We ran PBEsol on orthorhombic Ga₃AlSbAs₃ (Pmm2) and found that its bulk modulus is 64 GPa.
When Li2TlBiBr6 (R-3) is calculated with PBEsol, the bulk modulus is 15 GPa.
When rhombohedral LaRuAs₂ (R-3m) is calculated with PBEsol, the bulk modulus is 120 GPa.
When orthorhombic Ta₃Nb₂W (Cmmm) is calculated with PET-OMAD-S (machine-learned potential), the bulk modulus is 177 GPa.
When monoclinic Mg₂CdHgZnS₅ (Cm) is calculated with HSE06, the bulk modulus is 62 GPa.
When tetragonal Tl₄SbAsBi₂ (I-4) is calculated with MACE-MPA-0 (machine-learned potential), the bulk modulus is 30 GPa.
When cubic perovskite CaSnO₃ (Pm-3m) is calculated with PBEsol, the bulk modulus is 162 GPa. As measured, CaSnO3 (GdFeO3-type perovskite, Pnma) has a bulk modulus of 163 GPa (isothermal, from high-pressure compression).
When trigonal W₅TaN₆ (P3m1) is calculated with PBEsol, the bulk modulus is 307 GPa.